First-principles data

compound; symmetry; system; method; change in volume [%]
AuIn3As2Te2; P-4m2, tetragonal; under 4 GPa pressure; r2SCAN; -6.264
Ta2CoAl3; R-3m, rhombohedral; under 5 GPa pressure; r2SCAN; -2.509